Q: What does PBEsol ΔSCF on r²SCAN+rVV10 geometries give for a surface Ru atom (bonded to H and 9 Ru; 1.2 Å below the adsorbate-free surface's top heavy atom) beside intact adsorbed trimethyl(pyrrolidino)silane on O-precovered Ru(0001) (0.25 ML, hcp sites, 2×2) (coverage = 0.99/nm2) (remark: its lab check passed, but had no case like this)?
A: The binding energy of the Ru 3d5/2 photoemission line (zero at the Fermi level, calibrated using one measured line) is 279.60 eV and the Ru 3d5/2 relative binding energy (substrate line set to zero) is -0.39 eV.